Computed values

## triclinic BaH2SiP4O14 (space group P-1, triclinic)
r2SCAN + spin-orbit coupling results
valence spin splitting: 0.00 meV
valence spin splitting coefficient α: 0.00 eV Å
conduction spin splitting: 0.00 meV
conduction spin splitting coefficient α: 0.00 eV Å

## Sr2Pt4SbAs3 (space group P-4m2)
DFT-r2SCAN results
unscreened plasma energy of free electrons: 3.94 eV
least unscreened plasma energy over polarisations: 2.67 eV
lowest plasmon: 14.48 eV
plasmonic quality −ε1/ε2 at 633 nm: 0.27
sunlight absorbed by an opaque piece: 44 %
daylight through a 10 nm film: 40 %

## orthorhombic RbKAs2P (space group Fmmm, orthorhombic)
r2SCAN+rVV10 results
electrons per atom (filled shells, Rb 4p): 6.0
band centre from the valence band top (filled shells, Rb 4p): -11.78 eV
electrons per atom (filled shells, K 3p): 6.0
band centre from the valence band top (filled shells, K 3p): -14.85 eV
electrons per atom (filled shells, As 4s): 1.7
band centre from the valence band top (filled shells, As 4s): -10.80 eV

## tetragonal Sr2AgAu3In4 (space group P-4m2, tetragonal)
DFT-r2SCAN results
absorption of a small sphere in water (400 to 700 nm): 29 μm²/μm³
absorption of a small sphere in water (700 to 1350 nm): 5.3 μm²/μm³

## Sc2SbSe (space group P-6m2)
DFT-r2SCAN results
energy of formation: -1.4 eV per atom

## monoclinic CaGaGe3 (space group P2_1/m, monoclinic)
DFT-r2SCAN results
elastic constant (C46): 3.5 GPa

## monoclinic CsNaOsCl6 (space group C2, monoclinic)
r2SCAN+rVV10 results
electron density of states mass: 17 m_e
effective density of conduction states at 300 K: 1.8e+21 per cm³
distance to the next conduction band of its spin: 0.00 eV
hole mass: 9.3 m_e
hole density of states mass: 9.3 m_e
effective density of valence states at 300 K: 7.1e+20 per cm³

## orthorhombic ScCu5Zn7 (space group Imm2, orthorhombic)
DFT-r2SCAN results
unscreened plasma energy of free electrons: 4.55 eV
least unscreened plasma energy over polarisations: 4.48 eV
lowest plasmon: 13.00 eV
plasmonic quality −ε1/ε2 at 633 nm: 1.2
sunlight absorbed by an opaque piece: 27 %
daylight through a 10 nm film: 33 %

## triclinic NaV5Br12 (space group P1, triclinic)
r2SCAN+U+rVV10 results
volume: 26 Å³ per atom

## Zr3O2 (space group R-3c)
DFT-r2SCAN results
states at the Fermi level per eV per atom of its element (Zr 4d): 0.24
states at the Fermi level per eV per atom of its element (O 2p): 0.021

## tetragonal La3W2N6 (space group I4/mmm, tetragonal)
DFT-r2SCAN results
unscreened plasma energy of free electrons: 3.45 eV
least unscreened plasma energy over polarisations: 1.18 eV
lowest plasmon: 1.73 eV
width of clear window above plasmon: 0.00 eV
sunlight absorbed by an opaque piece: 58 %
daylight through a 10 nm film: 69 %

## tetragonal Ca2Ni3RuSi4 (space group P-4m2, tetragonal)
DFT-r2SCAN results
interband ε2 (0.5 eV): 54
interband ε2 (0.75 eV): 37
interband ε2 (1 eV): 30
interband ε2 (1.25 eV): 32
interband ε2 (1.5 eV): 28
interband ε2 (2 eV): 17